Computed values

formula	symmetry	system	method	remark	result	measured
francium potassium hydride (FrK2H3)	No. 164	-	DFT-r2SCAN	-	computed direct gap Eg,dir 2.774 eV	-
LaY5Bi6	C2/m	-	r2SCAN+SOC	-	computed VBM–CBM gap 0.0 eV	-
cesium rubidium rhodium oxide (Cs2Rb2RhO4)	No. 8	-	MACE-MPA-0 (machine-learned potential)	-	heat of formation -1.2 eV/atom	-
Ru2LaSiAs	No. 107	-	r2SCAN+SOC	-	D(E) averaged from about 0.2 eV below to about 0.2 eV above EF 0.423 states/eV per atom	-
A15 trivanadium silicide	No. 223	-	DFT-HSE06	-	computed VBM–CBM gap 0.0 eV	band gap 0 eV (a metal, no gap)
Ti8C5O3	No. 166	neutral vacant titanium site (VTi) (next to 4 C and 2 O), 32 atoms/cell	DFT-PBEsol	-	D(E) averaged from about 0.4 eV below to about 0.4 eV above EF 0.321 states/eV per atom	-
U2PN2	P-3m1	-	PET-OMat-S (machine-learned potential)	-	average volume per atom 16 Å³ per atom	-
TlHBr2	-	(100) surface slab, thickness: approx. 7 Å, indexing: ordered cell, substitution: I for outermost Br	BEEF-vdW	-	conduction band minimum below the vacuum level 3.3 eV	-
Ta-Ni-Pt compound Ta4NiPt	No. 97	-	BLYP	-	average volume per atom 17 Å³ per atom	-
RhNiCu2	C2/m	(010) surface, 7.7 Å film	DFT-r2SCAN	-	net magnetic moment μ 0.3 μB per atom	-
Zr6GaSb2	P-62m	-	DFT-r2SCAN	-	D(E) averaged from about 0.4 eV below to about 0.4 eV above EF 0.421 states/eV per atom; shear modulus (VRH average) 62.44 GPa; Hill-averaged Young's modulus 159.1 GPa; C11 209.3 GPa; C12 83.48 GPa; C13 80.79 GPa	-
cubic cesium hexabromohafnate(111)	-	d_slab = 18.7 Å	DFT-r2SCAN	-	E_surf 0.1 J m⁻²	-
Ta-Nb-Co-Ga compound TaNbCo4Ga2	No. 123	-	BEEF-vdW	doubtful: it includes the strain energy of another functional's geometry	formation energy referenced to the Fm-3m phases of TaCo2Ga and NbCo2Ga -0.637 meV per atom	-
Cd5S3SeTe(010)	No. 44	d_slab = 4.3 Å	HISS	-	computed VBM–CBM gap 2.7 eV	-
magnesium cadmium zinc oxide (MgCd2Zn5O8)	No. 6	neutral vacant zinc site (VZn) (site 3 of 5), 32-atom host supercell, chemical potentials taken from the elemental phases	r2SCAN+D3(BJ)-ATM	-	formation enthalpy 6.4 eV	-
titanium copper silicide (Ti3Cu4Si2)	No. 189	(10-10) surface, d_slab = 5.2 Å	HISS	-	computed VBM–CBM gap 0.0 eV	-
potassium lithium chromium oxide (KLiCrO4)	No. 82	(100) surface, d_slab = 8.3 Å	DFT-HSE06	-	computed VBM–CBM gap 4.4 eV	-
CaLa2HfO6	P21/c	-	DFT-HSE06	-	lattice constant a 5.772 Å; lattice constant b 5.995 Å; cell length c 10.14 Å; ρ 6.802 g/cc; average nearest-neighbor distance 2.164 Å; β angle of the conventional unit cell 124.5 degrees	-
face-centered cubic nickel	-	rhenium at a substitutional site (ReNi), 1 out of 27	vdW-DF-cx	-	D(E) averaged from about 0.4 eV below to about 0.4 eV above EF 1.528 states/eV per atom; spin polarization near EF -45.07 %; total spin magnetic moment of the cell 12.38 μ_B; maximum local spin moment 0.635 μ_B	-
MgSnFeF6	C2	(100) surface, 5.3 Å film	DFT-HSE06	-	E_surf 0.3 J m⁻²	-
Mg-La-Sn compound MgLa2Sn9	No. 123	neutral vacant lanthanum site (VLa), 24-atom host supercell, chemical potentials taken from the elemental phases	DFT-r2SCAN	-	formation enthalpy 2.9 eV	-
titanium zinc germanide (Ti2ZnGe3)	No. 38	(010) surface, d_slab = 9.1 Å	DFT-HSE06	-	E_vac − EF 4.6 eV	-
Pd-In compound Pd2In3	No. 164	-	DFT-HSE06	-	D(E) averaged from about 0.4 eV below to about 0.4 eV above EF 0.236 states/eV per atom	-
tantalum niobium tungsten carbide (TaNb2WC4)	No. 160	(11-20) surface, d_slab = 6.3 Å	DFT-PBEsol	-	E_surf 3.2 J m⁻²	-
ruthenium platinum phosphide (RuPtP)	-	(110) surface slab, approximately 8 Å thick, with Ni on the outermost Pt sites	DFT-r2SCAN	-	E_vac − EF 4.7 eV	-
ordered Zn0.25Cd0.75Te	No. 215	-	vdW-DF-C09	-	computed VBM–CBM gap 0.7 eV	-
barium hafnium oxide (BaHf2O5)	No. 12	substitutional calcium on the barium site (CaBa) (12-fold site), 1 out of 6	PET-MAD-S 1.6 (machine-learned potential)	-	substitution energy 0.6 eV	-
TiPt3S3Se5	Cm	neutral Se vacancy (site 5 of 5), 24-atom cell, from the pure elements	rVV10	-	formation enthalpy 1.6 eV	-
GaSF	No. 58	two-dimensional crystal, layer count 3	DFT-r2SCAN	-	computed direct gap Eg,dir 4.069 eV	-
scandium cobalt carbide (ScCoC2)	No. 129	(100) surface, d_slab = 15.0 Å	MACE-MPA-0 (machine-learned potential)	-	E_surf 2.0 J m⁻²	-
Ca-Y-Ag compound Ca2YAg	No. 99	neutral vacant silver site (VAg), 32 atoms/cell	DFT-r2SCAN	-	D(E) averaged from about 0.4 eV below to about 0.4 eV above EF 1.045 states/eV per atom	-
titanium oxide (Ti6O)	No. 12	substitutional lead on the titanium site (PbTi), 1 out of 24	DFT-HSE06	-	D(E) averaged from about 0.4 eV below to about 0.4 eV above EF 0.597 states/eV per atom	-